compound	space group	case	theory	remark	result
ScTaO4	C2/m	-	DFT-PBEsol	-	lattice constant a 12.86 Å; lattice constant b 3.899 Å; lattice constant c 6.804 Å; density 5.908 g/cm³; mean distance to the nearest neighbour 1.936 Å; β of the conventional cell 107.2 °
ordered Ge0.875Sn0.125	P3m1	neutral Sn self-interstitial, germanium-rich, 32 atoms/cell	DFT-PBEsol	doubtful	formation energy 1.89 eV